Computed values

crystal	symmetry	method	result
Ca$_{2}$Mg$_{3}$	No. 123	r²SCAN	Ca 3d PDOS at E$_{F}$ (states/eV/Ca atom) 0.81
NiPtAl2	P4/mmm	r²SCAN	Ni 3d PDOS at E$_{F}$ (states/eV/Ni atom) 0.42; Pt 5d PDOS at E$_{F}$ (states/eV/Pt atom) 0.32; Al 3p PDOS at E$_{F}$ (states/eV/Al atom) 0.23
Mg$_{6}$CrVO$_{8}$	No. 123	r2SCAN+U	Cr 3d PDOS at E$_{F}$ (states/eV/Cr atom) 0.52; V 3d PDOS at E$_{F}$ (states/eV/V atom) 0.024; O 2p PDOS at E$_{F}$ (states/eV/O atom) 0.015
Hf5In3B	P63/mcm	r²SCAN	Hf 5d PDOS at E$_{F}$ (states/eV/Hf atom) 0.67; In 5s PDOS at E$_{F}$ (states/eV/In atom) 0.019; In 5p PDOS at E$_{F}$ (states/eV/In atom) 0.21; B 2p PDOS at E$_{F}$ (states/eV/B atom) 0.12
NiSn$_{4}$	No. 70	r²SCAN	Ni 3d PDOS at E$_{F}$ (states/eV/Ni atom) 0.48; Sn 5s PDOS at E$_{F}$ (states/eV/Sn atom) 0.088; Sn 5p PDOS at E$_{F}$ (states/eV/Sn atom) 0.31
Pu$_{4}$C$_{2}$Br$_{5}$	No. 12	r2SCAN+rVV10	Pu 6d PDOS at E$_{F}$ (states/eV/Pu atom) 0.057; Pu 5f PDOS at E$_{F}$ (states/eV/Pu atom) 1.08; C 2p PDOS at E$_{F}$ (states/eV/C atom) 0.027; Br 4p PDOS at E$_{F}$ (states/eV/Br atom) 0.020
Dy$_{2}$Co$_{2}$Al	No. 71	r²SCAN	Dy 5d PDOS at E$_{F}$ (states/eV/Dy atom) 0.56; Co 3d PDOS at E$_{F}$ (states/eV/Co atom) 0.73; Al 3p PDOS at E$_{F}$ (states/eV/Al atom) 0.57
MgAg$_{6}$Al$_{3}$	No. 11	r²SCAN	Ag 4d PDOS at E$_{F}$ (states/eV/Ag atom) 0.038; Al 3p PDOS at E$_{F}$ (states/eV/Al atom) 0.30
ZrFe$_{4}$Pd	No. 216	r²SCAN	Zr 4d PDOS at E$_{F}$ (states/eV/Zr atom) 0.87; Fe 3d PDOS at E$_{F}$ (states/eV/Fe atom) 0.79; Pd 4d PDOS at E$_{F}$ (states/eV/Pd atom) 0.45
V6O13	C2/m	r2SCAN+U	V 3d PDOS at E$_{F}$ (states/eV/V atom) 0.23; O 2p PDOS at E$_{F}$ (states/eV/O atom) 0.035
Ca2LaAlO	P4/mmm	r²SCAN	Ca 3d PDOS at E$_{F}$ (states/eV/Ca atom) 0.17; La 5d PDOS at E$_{F}$ (states/eV/La atom) 0.27; La 4f PDOS at E$_{F}$ (states/eV/La atom) 0.022; Al 3p PDOS at E$_{F}$ (states/eV/Al atom) 0.095; O 2p PDOS at E$_{F}$ (states/eV/O atom) 0.002
YPd	Pnma	r²SCAN	Y 4d PDOS at E$_{F}$ (states/eV/Y atom) 0.87; Pd 4d PDOS at E$_{F}$ (states/eV/Pd atom) 0.10
La$_{6}$Sn$_{2}$AsSe$_{3}$	No. 12	r2SCAN+rVV10	La 5d PDOS at E$_{F}$ (states/eV/La atom) 0.34; La 4f PDOS at E$_{F}$ (states/eV/La atom) 0.057; Sn 5s PDOS at E$_{F}$ (states/eV/Sn atom) 0.001; Sn 5p PDOS at E$_{F}$ (states/eV/Sn atom) 0.21; As 4s PDOS at E$_{F}$ (states/eV/As atom) 0.001; As 4p PDOS at E$_{F}$ (states/eV/As atom) 0.047
Mg5Pt	P-62m	r²SCAN	Pt 5d PDOS at E$_{F}$ (states/eV/Pt atom) 0.16
CaMg$_{14}$Si	No. 38	r²SCAN	Ca 3d PDOS at E$_{F}$ (states/eV/Ca atom) 0.72; Si 3p PDOS at E$_{F}$ (states/eV/Si atom) 0.50
Y$_{3}$IrC$_{4}$	No. 71	r²SCAN	Y 4d PDOS at E$_{F}$ (states/eV/Y atom) 0.41; Ir 5d PDOS at E$_{F}$ (states/eV/Ir atom) 0.39; C 2p PDOS at E$_{F}$ (states/eV/C atom) 0.21
Mg3Pt12Si	P4/mmm	r²SCAN	Pt 5d PDOS at E$_{F}$ (states/eV/Pt atom) 0.85; Si 3p PDOS at E$_{F}$ (states/eV/Si atom) 0.14
Ba$_{2}$Ag$_{3}$ZnIn$_{4}$	No. 115	r²SCAN	Ba 5d PDOS at E$_{F}$ (states/eV/Ba atom) 0.77; Ag 4d PDOS at E$_{F}$ (states/eV/Ag atom) 0.063; Zn 3d PDOS at E$_{F}$ (states/eV/Zn atom) 0.011; In 5s PDOS at E$_{F}$ (states/eV/In atom) 0.049; In 5p PDOS at E$_{F}$ (states/eV/In atom) 0.81
Ag$_{2}$AuF	No. 123	r²SCAN	Ag 4d PDOS at E$_{F}$ (states/eV/Ag atom) 0.035; Au 5d PDOS at E$_{F}$ (states/eV/Au atom) 0.058; F 2p PDOS at E$_{F}$ (states/eV/F atom) 0.046
LaCu$_{2}$SnSb	No. 129	r²SCAN	Sb 5p PDOS at E$_{F}$ (states/eV/Sb atom) 0.071
Sc$_{2}$Mn$_{3}$Si$_{4}$	No. 14	r²SCAN	Sc 3d PDOS at E$_{F}$ (states/eV/Sc atom) 0.61; Mn 3d PDOS at E$_{F}$ (states/eV/Mn atom) 0.64; Si 3p PDOS at E$_{F}$ (states/eV/Si atom) 0.16
antiperovskite Tb$_{3}$AlC	-	r²SCAN	Tb 5d PDOS at E$_{F}$ (states/eV/Tb atom) 0.15; Al 3p PDOS at E$_{F}$ (states/eV/Al atom) 0.13; C 2p PDOS at E$_{F}$ (states/eV/C atom) 0.12
Ba$_{3}$Ag$_{2}$Al$_{4}$	No. 12	r²SCAN	Ba 5d PDOS at E$_{F}$ (states/eV/Ba atom) 0.76; Ag 4d PDOS at E$_{F}$ (states/eV/Ag atom) 0.063; Al 3p PDOS at E$_{F}$ (states/eV/Al atom) 0.69
SrCa$_{2}$LaCo	No. 123	r²SCAN	Sr 4d PDOS at E$_{F}$ (states/eV/Sr atom) 0.48; Ca 3d PDOS at E$_{F}$ (states/eV/Ca atom) 0.27; La 5d PDOS at E$_{F}$ (states/eV/La atom) 0.66; La 4f PDOS at E$_{F}$ (states/eV/La atom) 0.079; Co 3d PDOS at E$_{F}$ (states/eV/Co atom) 0.33
BaRu4Sb12	Im-3	r²SCAN	Ba 5d PDOS at E$_{F}$ (states/eV/Ba atom) 0.088; Ru 4d PDOS at E$_{F}$ (states/eV/Ru atom) 0.62; Sb 5s PDOS at E$_{F}$ (states/eV/Sb atom) 0.007; Sb 5p PDOS at E$_{F}$ (states/eV/Sb atom) 0.29
MoPt12In3	P4/mmm	r²SCAN	Mo 4d PDOS at E$_{F}$ (states/eV/Mo atom) 0.91; Pt 5d PDOS at E$_{F}$ (states/eV/Pt atom) 0.59; In 5s PDOS at E$_{F}$ (states/eV/In atom) 0.058; In 5p PDOS at E$_{F}$ (states/eV/In atom) 0.070
ScRu$_{2}$Sn	No. 225	r²SCAN	Sc 3d PDOS at E$_{F}$ (states/eV/Sc atom) 0.48; Ru 4d PDOS at E$_{F}$ (states/eV/Ru atom) 1.23; Sn 5s PDOS at E$_{F}$ (states/eV/Sn atom) 0.071; Sn 5p PDOS at E$_{F}$ (states/eV/Sn atom) 0.37
SrMgAu$_{2}$Zn$_{2}$	No. 164	r²SCAN	Sr 4d PDOS at E$_{F}$ (states/eV/Sr atom) 0.56; Au 5d PDOS at E$_{F}$ (states/eV/Au atom) 0.055; Zn 3d PDOS at E$_{F}$ (states/eV/Zn atom) 0.005
La$_{2}$CuSnS$_{5}$	No. 36	r²SCAN	La 5d PDOS at E$_{F}$ (states/eV/La atom) 0.11; La 4f PDOS at E$_{F}$ (states/eV/La atom) 0.053; Cu 3d PDOS at E$_{F}$ (states/eV/Cu atom) 0.19; Sn 5s PDOS at E$_{F}$ (states/eV/Sn atom) 0.66; Sn 5p PDOS at E$_{F}$ (states/eV/Sn atom) 0.051; S 3p PDOS at E$_{F}$ (states/eV/S atom) 0.24
Y$_{2}$Ni$_{5}$Pt$_{5}$	No. 47	r²SCAN	Y 4d PDOS at E$_{F}$ (states/eV/Y atom) 0.25; Ni 3d PDOS at E$_{F}$ (states/eV/Ni atom) 0.87; Pt 5d PDOS at E$_{F}$ (states/eV/Pt atom) 0.38
Y$_{2}$MgIn$_{9}$	No. 123	r²SCAN	Y 4d PDOS at E$_{F}$ (states/eV/Y atom) 0.53; In 5s PDOS at E$_{F}$ (states/eV/In atom) 0.13; In 5p PDOS at E$_{F}$ (states/eV/In atom) 0.29
MgPtIn5	P4/mmm	r²SCAN	Pt 5d PDOS at E$_{F}$ (states/eV/Pt atom) 0.23; In 5s PDOS at E$_{F}$ (states/eV/In atom) 0.14; In 5p PDOS at E$_{F}$ (states/eV/In atom) 0.30